Simulation summary

| Compound | Symmetry | Case | Theory | Remark | Result |
|---|---|---|---|---|---|
| MoGaAl | Cmcm | (010) surface | r2SCAN meta-GGA | on (010), next to Mo | barrier to splitting adsorbed H2 in r2SCAN 0.08 eV; transition-state energy for splitting H2 in r2SCAN -0.58 eV; energy of H2's fragments side by side in r2SCAN -0.63 eV |
| Co4GeP3 | P21/m | (001) surface | r2SCAN meta-GGA | on (001), next to Co | barrier to splitting adsorbed H2 in r2SCAN 0.23 eV; transition-state energy for splitting H2 in r2SCAN -0.12 eV |
| EuRhAsF | P4/nmm | (001) surface | r2SCAN meta-GGA | on the second side of (001), next to As and Eu | barrier to splitting adsorbed H2 in r2SCAN 1.35 eV; transition-state energy for splitting H2 in r2SCAN 1.24 eV; energy of H2's fragments side by side in r2SCAN 1.15 eV |
| half-Heusler TiIrAs | - | (110) surface | r2SCAN meta-GGA | on (110), next to Ir and Ti | barrier to splitting adsorbed H2 in r2SCAN 0.10 eV; transition-state energy for splitting H2 in r2SCAN -0.26 eV; energy of H2's fragments side by side in r2SCAN -1.29 eV |
| C49 HfGe<sub>2</sub> | - | (021) surface | r2SCAN meta-GGA | on (021), next to Ge and Hf | barrier to splitting adsorbed H2 in r2SCAN 0.41 eV; barrier to splitting gaseous H2 in r2SCAN 0.32 eV; energy of H2's fragments side by side in r2SCAN -0.12 eV; transition-state energy for splitting H2 in r2SCAN 0.32 eV |
| Tb<sub>3</sub>Pd<sub>3</sub>Ga<sub>8</sub> | Imm2 | (100) surface | r2SCAN meta-GGA | on (100), nearest to Tb | barrier to splitting adsorbed H2 in r2SCAN 0.18 eV; transition-state energy for splitting H2 in r2SCAN -0.04 eV |